Simulation summary

* trigonal Ba₃Ta₂CrO₉ (P3̄m1), +2% uniaxial deformation along [0001]: PBEsol+SOC net magnetic moment 0.13 μB/atom
* cubic Tl₂RbAsF₆ (Fm3̄m): G0W0+BSE median energy of the optical transitions 7.259 eV